Calculated properties

crystal, space group, system, method, remark, result
Hf3Ru2Ni intermetallic, P4/mmm, -, DFT-HSE06, -, density of states N(E) averaged over approximately EF ± 0.4 eV 0.501 states/eV per atom
CuTiGe, I4/mmm, "Ga substituting for Ge, 1 in 18", r2SCAN+D3(BJ), -, density of states N(E) averaged over approximately EF ± 0.4 eV 0.412 states/eV per atom
Mg3PtPd2Zn3 intermetallic, P-62m, "neutral interstitial O atom (O(i)), 27-atom cell", DFT-HSE06, -, density of states N(E) averaged over approximately EF ± 0.4 eV 0.252 states/eV per atom
Au12AgIn3 intermetallic, Amm2, "neutral missing Au atom (V(Au)) (site 2 of 6), 32-atom cell", DFT-r2SCAN, -, density of states N(E) averaged over approximately EF ± 0.4 eV 0.297 states/eV per atom
MgCo4Ga3, R-3m, "Si substituting for Ga (8-fold site), 1 in 12", HSE12, -, density of states N(E) averaged over approximately EF ± 0.4 eV 0.132 states/eV per atom
ZrIrSn intermetallic, P-62c, "substitutional Pt on the Ir site (Pt(Ir)) (10-fold site), 1 in 12", DFT-PBEsol, -, density of states N(E) averaged over approximately EF ± 0.4 eV 0.365 states/eV per atom
Sc2IrCrO8 (scandium iridium chromium oxide), Cmmm, -, vdW-DF, -, density of states N(E) averaged over approximately EF ± 0.4 eV 0.416 states/eV per atom; spin polarization ratio near the Fermi energy 24.37 %; maximum spin magnetic moment on a single atom 1.373 Bohr magnetons
Fe2CoAl4, I4/mmm, -, DFT (LDA), "doubtful: the average over energy may be far from the value at the Fermi level itself, and can even change the other way", density of states N(E) averaged over approximately EF ± 0.4 eV 0.761 states/eV per atom
LaZn3Si (lanthanum zinc silicide), I4mm, -, optPBE-vdW, -, density of states N(E) averaged over approximately EF ± 0.4 eV 0.309 states/eV per atom
omega-Ta, P6/mmm, -, vdW-DF2, -, density of states N(E) averaged over approximately EF ± 0.4 eV 1.023 states/eV per atom
Hf3Zr3TaN8 (hafnium zirconium tantalum nitride), R-3m, "neutral antisite Ta on the Hf sublattice (Ta(Hf)), 30-atom cell", DFT-r2SCAN, -, density of states N(E) averaged over approximately EF ± 0.4 eV 0.296 states/eV per atom
Ir2Al8Ge (iridium aluminum germanide), C2/m, "substitutional Sn on the Al site (Sn(Al)) (15-fold site), 12.5% Sn", DFT-r2SCAN, -, density of states N(E) averaged over approximately EF ± 0.4 eV 0.188 states/eV per atom